DFT results

RbKSiSe3 (C2/m, no. 12) was studied in r2SCAN+rVV10 shifted to the HSE06 gap, where its long-wavelength refractive index equals 2.03, its electronic part of the relative permittivity (εel) equals 4.12, its refractive index n (λ = 589 nm) equals 2.11, its birefringence in the long-wavelength limit equals 0.110, its birefringence at a wavelength of 589 nm equals 0.132 and its Abbe no. equals 17.